First-principles data

Crystal; Symmetry; Functional; Magnetic moment [Bohr magnetons per atom]
cubic GaIrMg2; F-43m; r²SCAN+rVV10; 0.00
tetragonal SnYLaBaOS; P4/nmm; r²SCAN+rVV10; 0.00